Simulation summary

Compound  Symmetry  System  Functional  Surface energy [J/m²]
ordered spinel Li$_2$NiMn$_3$O$_8$ (100)  -  another cut  r2SCAN  1.35
MgAuGa (30$\bar{3}$2)  P$\bar{6}$2m, No. 189  -  r2SCAN  0.88
LaThB$_4$C$_2$ (11$\bar{2}$6)  R$\bar{3}$m, No. 166  -  PBEsol  1.65
LiLa$_2$AgO$_4$ (110)  P4/mmm, No. 123  -  r2SCAN  0.53
Ni3AuN(11-20)  P63/mmc  nonmagnetic calculation  r2SCAN  1.46
NiGaSb (110)  F$\bar{4}$3m, No. 216  no spin  r2SCAN  0.74
Sc$_{15}$VReRu$_8$Pt$_7$ (10$\bar{1}$7)  R3m, No. 160  -  PBEsol  2.12
CuAl$_3$PN$_5$ (102)  P2$_1$, No. 4  -  r2SCAN+rVV10  2.19